## hexagonal GaN, Ga-site Si complexed with Ga-site Ca (Si_Ga–Ca_Ga), charge +1, spin 1/2, about C1 symmetry, nucleus: Ga with 4 N at 1.92 to 1.98 Å, 1.98 Å from the atom with the most spin
DD-PBE0 on HSE06 geometries results
remark: the isotropic part lacks core polarization
gallium-69 contact hyperfine constant: -79.6 MHz
⁶⁹Ga anisotropic hyperfine parameter b (A∥ = a + 2b): -1.96 MHz

## beta-Ga₂O₃, Ga vacancy complexed with Ga-site Hf (V_Ga–Hf_Ga), charge -1, spin 1/2, on the Ga site with 4 O at a mean 1.84 Å and the Ga site with 4 O at a mean 1.84 Å, about Cs symmetry, nucleus: Ga with 4 O at 1.83 to 1.86 Å, 3.27 Å from the atom with the most spin, mean of 2 alike
DD-PBE0 on HSE06 geometries results
remark: this charge is never the stable one; the isotropic part lacks core polarization
gallium-69 contact hyperfine constant: -3.45 MHz
⁶⁹Ga anisotropic hyperfine parameter b (A∥ = a + 2b): 0.40 MHz